compound	symmetry	case	functional	remark	⁹¹Zr isotropic hyperfine coupling constant [MHz]
baddeleyite (zirconia)	-	complex formed by substitutional Sr on the Zr site and substitutional Ta on the Zr site, charge 0, spin 1/2, about C1 symmetry, nucleus: Zr with 7 O at 2.04 to 2.24 Å, 3.13 Å from the atom with the most spin	DFT-HSE06	this charge is never the stable one; the isotropic part is numerically unsure by about 3 MHz; the isotropic part lacks core polarization	4.33
HfZrO4 (HZO)	Pc, #7	complex formed by substitutional C on the O site and substitutional Ga on the Hf site, polar orthorhombic phase, Hf and Zr in alternate (001) planes, charge 0, spin 1/2, on the O site with 2 Hf and 1 Zr at a mean 2.11 Å, about C1 symmetry, nucleus: Zr with 7 O at 2.03 to 2.83 Å and 1 C at 2.31 Å, 2.31 Å from the atom with the most spin	DD-PBE0 on HSE06 geometries	this charge is never the stable one; the isotropic part is numerically unsure by about 3 MHz; the isotropic part lacks core polarization	12.0